Computed values

Task: estimate the DFT (r2SCAN) result for Zr4TaZn3 (space group P4/mmm, No. 123).
Answer: density of states at the Fermi energy including spin-orbit interaction 0.68 per eV per atom and cohesive energy Ec including the spin-orbit interaction 4.48 eV per atom